HSE06 ΔSCF on r²SCAN+rVV10 geometries predicts that a Ta atom (in C8H20N2OTa; bonded to 2 N and O, and to 2 O of the surface) of the adsorbed product of the step O-Ta(NtBu)(NEt2)2* + H2O → O-Ta(NtBu)(NEt2)(OH)* + HNEt2 (earlier: Ta(NtBu)(NEt2)3 binds at O-H and loses NEt2 as HNEt2) on hydroxylated monoclinic HfO2(-111), with 2.3 terminal OH and 2.3 bridging OH per nm² (coverage 0.76 per nm²) (remark: not checked against measurements; the product may have lower forms; less sure for a transition metal in a compound) has a core-level Ta 4f7/2 binding-energy shift (relative to Ta bonded to 4 N in gaseous Ta(NtBu)(NEt2)3) of 1.51 eV.
PBEsol ΔSCF on r²SCAN+rVV10 geometries gives a Ta atom (in Cl4Ta; bonded to 4 Cl, and to 2 Co of the surface) of the adsorbed product of the step TaCl5 → TaCl4* + Cl* on bare Co(0001) surface (adsorbed at an areal density of 1.19/nm²) (remark: not checked against measurements; the product may have lower forms; about the mean of a spin-split line; less sure for a transition metal in a compound) a Ta 4f7/2 BE shift from Ta with 5 bonded Cl neighbors in TaCl₅ vapor (WF of the adsorbate-free surface added) of -4.26 eV.